Compound	System	Theory	Remark	Result
uncovered (110) face of tungsten	C atom (in C11H10Co2O5; bonded to O and Co, and to 4 W of the surface) of the adsorbed product of the step CCTBA → CO* + C11H10Co2O5* (CCTBA dissociates at its Co-C bond), surface coverage 0.88 nm⁻²	r²SCAN+rVV10	the product may have lower forms	C–O bond length 1.36 Å; C–Co bond length 1.93 Å; length of the shortest bond from carbon to surface tungsten 2.05 Å; d_max(C–W_surf) 2.66 Å; height above the topmost non-hydrogen atom of the adsorbate-free surface 1.4 Å
hydroxylated m-ZrO2(-111) slab with 4.5 bridge-bonded OH per nm² of surface	C atom (in C11H19O2; bonded to O and 2 C; one of 2 alike) of reacted 2,2,6,6-tetramethyl-3,5-heptanedione (enol) (split into C11H19O2 (on Zr) and H (on O)), surface coverage 0.56 nm⁻²	r²SCAN+rVV10	other products may be lower	C–O bond length 1.29 Å; smallest bond length d(C–C) 1.39 Å; largest bond length d(C–C) 1.53 Å; height above the topmost non-hydrogen atom of the adsorbate-free surface 2.1 Å
4H-CSi	pair made of interstitial C and interstitial O, 4H polytype, -2 charge state, C1 symmetry	HSE06 at r²SCAN's lattice	-	C–O bond length at the defect 1.416 Å